First-principles data

According to DFT (r2SCAN), BPt2Sr [P6_222, hexagonal] has an energy of formation of -0.78 eV/atom.
According to DFT (PBEsol), BaHg2Pb2 [I4/mmm, tetragonal] has a net moment of 0.00 μB/atom.
At the DFT (r2SCAN) level, C2Nb2PSc [P6_3/mmc, hexagonal] shows a phonon-limited resistivity at 300 K along the best direction in r2SCAN of 26.12 μΩ cm, a ratio of the highest to the lowest resistivity by direction in r2SCAN of 1.22, a phonon-limited resistivity at 77 K by Ziman's formula in r2SCAN of 2.22 μΩ cm, a rise of the phonon-limited resistivity with temperature at 300 K of 0.445 % per K, a Drude lifetime of the electrons at 300 K in r2SCAN of 22.3 fs and a plasma energy in r2SCAN of 2.81 eV.
At the DFT (r2SCAN) level, BaHfN2 [P4/nmm, tetragonal] shows a density of 7.97 g/cm³, an energy above competing phases of -115 meV/atom and a cohesive energy of 6.07 eV/atom.